First-principles data

AgF2 in Cmce by DFT (r2SCAN) → field gradient Vzz (Ag) -11.9 ×10²¹ V/m², field gradient's asymmetry (Ag) 0.11, field gradient Vzz (F) 14.5 ×10²¹ V/m², field gradient's asymmetry (F) 0.37
Pt₅As in C2/m by DFT (r2SCAN) → field gradient Vzz (As) 2.61 ×10²¹ V/m², field gradient's asymmetry (As) 0.70, quadrupole coupling size (As) 19.7 MHz, highest NQR line (As) 10.6 MHz
Ca2Au2In3Al in Cm by DFT (r2SCAN) → field gradient Vzz (Al) 1.72 ×10²¹ V/m², field gradient's asymmetry (Al) 0.15, quadrupole coupling size (Al) 6.10 MHz, highest NQR line (Al) 1.82 MHz
SnLiKF₆ in P3̄1c by DFT (r2SCAN) → field gradient Vzz (K) -1.57 ×10²¹ V/m², field gradient's asymmetry (K) 0.00, quadrupole coupling size (K) 2.30 MHz, highest NQR line (K) 1.15 MHz, field gradient Vzz (Li) -0.038 ×10²¹ V/m², field gradient's asymmetry (Li) 0.00
RbLaGe(CN2)4 in I-4 by DFT (r2SCAN) → field gradient Vzz (Rb) 1.69 ×10²¹ V/m², field gradient's asymmetry (Rb) 0.00, quadrupole coupling size (Rb) 5.47 MHz, highest NQR line (Rb) 2.74 MHz, field gradient Vzz (La) 5.31 ×10²¹ V/m², field gradient's asymmetry (La) 0.00
SnFe₆Y₁₂ in Im3̄ by DFT (r2SCAN) → field gradient Vzz (Y) -6.42 ×10²¹ V/m², field gradient's asymmetry (Y) 0.27, field gradient Vzz (Fe) -5.10 ×10²¹ V/m², field gradient's asymmetry (Fe) 0.25, field gradient Vzz (Sn) 0.00 ×10²¹ V/m²
GaLa₂As in Cmcm by r2SCAN+rVV10 → field gradient Vzz (Ga) -4.36 ×10²¹ V/m², field gradient's asymmetry (Ga) 0.41, quadrupole coupling size (Ga) 18.0 MHz, highest NQR line (Ga) 9.27 MHz, field gradient Vzz (As) -1.14 ×10²¹ V/m², field gradient's asymmetry (As) 0.40
Fe₄HfB₂ in P4₂/mnm by DFT (r2SCAN) → field gradient Vzz (Hf) -13.7 ×10²¹ V/m², field gradient's asymmetry (Hf) 0.57, quadrupole coupling size (Hf) 1117 MHz, highest NQR line (Hf) 231 MHz, field gradient Vzz (Fe) -4.01 ×10²¹ V/m², field gradient's asymmetry (Fe) 0.54